First-principles data

With HSE06 hybrid DFT, we obtain for CoNiGeSi3 [R3m] (+1.6% uniaxial deformation along [0001], cell otherwise fixed) a calculated band gap of 0.00 eV.
With HSE06 hybrid DFT, we obtain for Ag2HgGeSSe3 [Cm] (+1% biaxial strain parallel to (001)) a calculated band gap of 0.72 eV.
Calculations on the Ru-Rh-Ag compound Ru4RhAg [P-6m2] with LDA (VWN) yield a calculated band gap of 0.00 eV.
With DFT (PBEsol), we obtain for InAlGa2Se6 [Cm] an electron effective mass of 0.16 mₑ.
Calculations on the cesium sodium rhodium chloride CsNa2RhCl6 [R-3] (at 4 gigapascals) with HSE06 hybrid DFT yield a calculated smallest valence-to-conduction band gap at the same k-point of 3.777 eV.
With MACE-MPA-0 (machine-learned potential), we obtain for the Mg-Ga-Zn compound MgGa2Zn2 [I4/mmm] a polycrystalline shear modulus in the Voigt-Reuss-Hill approximation of 10.58 GPa, a Young's modulus E in the Hill approximation of 29.66 GPa, a stiffness matrix element C11 of 57.26 GPa, a stiffness matrix element C12 of 46.98 GPa, a stiffness matrix element C13 of 38.08 GPa and a stiffness matrix element C33 of 97.77 GPa.
Calculations on the titanium platinum silicide TiPtSi [P63mc] with PET-OMAD-S (machine-learned potential) yield a mean atomic volume of 15.1 Å³ per atom.
With DFT-LDA, we obtain for CMo2 [P-3m1] a calculated band gap of 0.00 eV. In experiments on CMo2 (phase not stated), the band gap is 0 eV (a metal, no gap).
Calculations on the Al-Y compound Al5Y [P4/mmm] with BEEF-vdW yield a mean atomic volume of 19.1 Å³ per atom.
Calculations on the indium aluminum selenide InAlSe3 [R32] with DFT (PBEsol) (remark: without LO-TO splitting) yield a highest-frequency Γ mode without LO–TO splitting of 292 cm-1.
With CHGNet 0.3.0 (machine-learned potential), we obtain for the Ti-Cu-Pd compound Ti2CuPd5 [I4/mmm] a lowest ω_opt(Γ) (< 0 if imaginary) of 34.72 cm-1.
Calculations on CaCu2SiSe4 [I-42m] with DFT (PBEsol) yield a formation energy per atom of -0.66 eV per atom.
Calculations on the rubidium zinc oxide Rb2ZnO2 [I4/mmm] with r2SCAN meta-GGA yield a Tr(κ_L)/3 at room temperature of 2.333 W/(m K), a 300 K lattice thermal conductivity (LTC) transverse to the c axis of 2.004 W/(m K), a c-axis component of the lattice thermal conductivity tensor at room temperature of 2.991 W/(m K) and a κ_l,avg (300 K, no isotope scattering) of 2.347 W/(m K).
Calculations on the barium cadmium titanium selenide BaCdTiSe4 [P4/nbm] with DFT (PBEsol) yield a mean atomic volume of 30.4 Å³ per atom.
Calculations on BeMgSi2As4 [I-42m] with r2SCAN meta-GGA (remark: without LO-TO splitting) yield a highest-frequency Γ mode without LO–TO splitting of 500 cm-1.
With PET-OMAD-S (machine-learned potential), we obtain for Ag4I3Cl [Pm-3m] a bulk modulus B of 47 GPa.
Calculations on In5P2Sb3 [I-4m2] with DFT (PBEsol) yield a lowest ω_opt(Γ) (< 0 if imaginary) of 32.39 cm-1.
With optB88-vdW, we obtain for Sc4Sb3Se [Pm-3m] (using the Sc4As3Se cell parameters) a density of states within about 0.2 eV of the Fermi energy of 0.263 states/eV per atom.
Calculations on the Ru-In compound RuIn3 [P42/mnm] ([001], [110] shear strain component = +3.6%) with HISS yield a calculated smallest valence-to-conduction band gap at the same k-point of 1.136 eV, a total energy per atom referenced to zero strain of 6.845 meV per atom and a tangential stress of 2.770 GPa.
Calculations on CsLi2Sb [Pmmn] with DFT (PBEsol) yield a formation energy per atom of -0.58 eV per atom.
With r2SCAN meta-GGA, we obtain for WVSi2 [P-6m2] a mean atomic volume of 14.0 Å³ per atom.
Calculations on the barium calcium chloride Ba2CaCl6 [P-62m] with r²SCAN+D3(BJ) yield a mean atomic volume of 26.3 Å³ per atom.
With DFT (PBEsol), we obtain for the lithium yttrium sulfide LiYS2 [I41/amd] (+1.6% biaxial strain parallel to (001)) a static dielectric constant κ of 21.7.
With r2SCAN meta-GGA, we obtain for the titanium nitride Ti4N3 [Cmmm] a density of states within about 0.2 eV of the Fermi energy of 0.505 states/eV per atom.